First-principles data

We ran dielectric-dependent range-separated hybrid r²SCAN on free-standing 1T-HfS2 monolayer with an C interstitial inside the layer (remark: a further charge may be stable) and found that its charge state with the lowest formation energy at midgap E_F is 0.00 e, its maximum stable defect charge q_max is 2 e and its minimum stable charge state is -1 e.
When palladium on the silicon site (Pd_{Si}) in alpha-quartz SiO2 (#154) (with the pure elements as reservoirs) is calculated with rev-vdW-DF2 with HSE06 band edges (remark: not converged with the cell's size; not checked against measurements), the defect formation energy at mid-gap is 10.34 eV and the ground-state defect charge for E_F − E_V = E_g/2 is -1 e.
We ran r²SCAN+rVV10 on N_1 on clean ZrN(100) (remark: the program warned about an electronic state) and found that its minimum adatom–Zr distance in the ground-state adsorption geometry is 2.00 Å, its vertical distance above the outermost atom of the clean surface, at the minimum-energy site is 1.57 Å, its q_Bader at the most stable adsorption site is -1.42 e and its adatom spin moment magnitude (Hirshfeld) at the preferred adsorption site is 0.00 Bohr magnetons.
When the reaction Cl* + H* → HCl(g) (recombinative desorption) at the two atoms of one dimer (Si-Cl and Si-H) on otherwise H-passivated Si(001) 2×1 strained −1.5% in plane (2.29 nm² cell) is calculated with r²SCAN+rVV10, the zero-point energy correction to the reaction energy to the separated products is -0.08 eV.
When dissociative electron capture by SnF3(OH) in the gas phase giving SnF3 + OH⁻ is calculated with B2GP-PLYP-D3(BJ)//ωB97X-D3(BJ) (remark: not checked against measurements), the 0 K thermochemical limit for the reaction is 1.88 eV.
We ran binary-encounter-Bethe (BEB) theory on Hartree-Fock orbitals with an ωB97M-V threshold on gaseous AlCl2(OMe) (name: dichloro(methoxo)aluminium) (remark: not checked against measurements) and found that its k_ion (Maxwellian electrons, k_BT = 2 eV) is 1.9e-16 m³/s, its k_ion (Maxwellian electrons, k_BT = 3 eV) is 1.9e-15 m³/s, its k_ion (Maxwellian electrons, k_BT = 5 eV) is 1.5e-14 m³/s and its k_ion (Maxwellian electrons, k_BT = 10 eV) is 8.3e-14 m³/s.
When the reaction Ru(tmm)(CO)3 → Ru(tmm)(CO)2* + CO (Ru(tmm)(CO)3 = tricarbonyl(trimethylenemethane)ruthenium) at a full inhibitor layer of acetylacetone (enol) (bound by Hacac + OH* → C5H7O2* + H2O; 3.0 per nm²) on hydroxylated monoclinic ZrO2(-111) with 4.5 bridging OH nm⁻² (1.33 nm² cell, gas at 10 Pa) is calculated with transition-state theory on rev-vdW-DF2//r²SCAN+rVV10 (remark: not checked against measurements; from a constrained structure, not a true saddle; the final products' energy is unknown; with estimated vibrations), the log10 of the net turnover frequency in s⁻¹ at 150 °C, neglecting competing reactions is -45.8, the log10 of the net turnover frequency in s⁻¹ at 250 °C, neglecting competing reactions is -37.2 and the log10 of the net turnover frequency in s⁻¹ at 350 °C, neglecting competing reactions is -31.4.
When Ta((CH3)3CN)(N(CH3)2)(NH3) adsorbed on N-terminated ε-TaN(10-11) is calculated with RPBE//rev-vdW-DF2 (remark: the same calculation in rev-vdW-DF2 missed its lab check), the formation energy ΔE_f with respect to solid tantalum and gaseous CH4, NH3 and H2 is 3.90 eV.
When normal Hf-O bond near the interface of a-HfO2 on a-InGa3Zn2O8 (3.0 Å into the amorphous HfO2 from interface 1, total charge 0, reaction: Hf-O + H2 → Hf-H + H-O) is calculated with DFT (r2SCAN) (remark: one path at one site in one model; the products have a lower arrangement; not checked against measurements), the reverse barrier is 0.26 eV.
We ran r²SCAN ΔSCF on r²SCAN+rVV10 geometries on a Cl atom (bonded to Mo; one of 2 alike) of intact adsorbed MoO2Cl2 on NH2-terminated AlN(0001) with NH3 replacing NH2 on one in four of the top Al atoms (coverage 1.00 per nm²) (remark: its lab check passed, but had no case like this; the slab has an unscreened polarization field; the slab's own field lowers the top's lines by roughly 0.55 eV against the substrate's; less sure, as electrons probably drifted into a level that the hole pulls down) and found that its binding energy E_b of the chlorine 2p3/2 level with respect to the vacuum level of the surface without adsorbates (calibrated to one measured line) is 202.85 eV.
We ran PBEsol on HSE06 geometries on the vacancy–hydrogen complex (V_{Ga}–H_{i}) in ZnGaInO4 (#10) (Ga and Zn ordered in rows, charge -1, spin 1/2, about C1 symmetry, nucleus: In with 6 O at 2.12 to 2.26 Å, 4.76 Å from the atom with the most spin) (remark: this charge is never the stable one) and found that its indium-115 quadrupole coupling constant eQV_zz/h is 178 MHz and its integrated spin magnetization in the atom's Voronoi volume is 0.000 electrons.
When the reaction Si-H + HCl → Si-Cl + H2 of one molecule with one Si-H bond in amorphous SiCN:H dielectric whose H atomic fraction is 39% (represented by Si36N22C28H54) (at one 1.49 Å bond picked as typical, with the attacked Si bonded to 2 H and 2 C, and the leaving H to 1 Si) is calculated with r²SCAN+rVV10 (remark: the glass is a bond-switching model), the zero-point energy correction to the pre-reaction complex energy (relative to the free gas and the empty glass) is 0.05 eV, the transition-state ΔZPE with respect to the free molecule and the bare glass is 0.03 eV and the ZPE-corrected minus uncorrected reaction energy (relative to the free gas and the empty glass, by-product released to the gas phase) is -0.10 eV.
We ran DFT (r2SCAN) on antisite molybdenum on the aluminum sublattice (Mo_{Al}) in Mo3Al8 (#12) (site of multiplicity 4 and symmetry m, lowest such form found, cell with β = 101°) and found that its ΔV_rel, 99-site supercell is 1.4 Å3.
We ran LAK + Landauer transport on Cl at the asymmetric 31° grain boundary (-5 -3 4)/(-3 2 1) in θ-CuAl2 (lowest arrangement found, 3.63 solute atoms per nm²) (remark: the same calculation in r2SCAN missed its lab check on pure metals' clean boundaries; the solute changed the boundary's structure) and found that its change in specific resistance relative to the clean grain boundary is 0.665 fΩ m², its RA product is 1.70 fΩ m², its mean electron reflectance with the (-5 -3 4) grain as the incident side is 61.8 %, its mean electron reflectance with the (-3 2 1) grain as the incident side is 60.6 % and its Landauer conductance per unit cross-sectional area is 0.3603 ×10¹⁵ S/m².
We ran binary-encounter-Bethe (BEB) theory on Hartree-Fock orbitals with an ωB97M-V threshold on gaseous GaCl3(CO) (name: carbonyltrichlorogallium) (remark: not checked against measurements) and found that its total electron impact ionisation cross-section at 100 eV is 13.5 Å², its total electron impact ionisation cross-section at 200 eV is 10.9 Å², its total electron impact ionisation cross-section at 500 eV is 6.61 Å² and its total electron impact ionisation cross-section at 1000 eV is 4.09 Å².
When MoO2(HBr)(NH2)_ads → MoO2(NH2)_ads + HBr_ads on Mo2N(001) (β phase, Mo/N surface termination) is calculated with harmonic transition-state theory on optB88-vdW//rev-vdW-DF2 (remark: the same calculation in rev-vdW-DF2 missed its lab check on barriers; only an estimate, as no saddle converged; further bonds break past the saddle), the log10 of the forward rate constant in s⁻¹ at 200 °C is 10.9, the log10 of the forward rate constant in s⁻¹ at 300 °C is 11.2, the log10 of the forward rate constant in s⁻¹ at 400 °C is 11.5 and the log10(k_rev/s⁻¹) at 300 °C, per site at unit coverages is 10.5.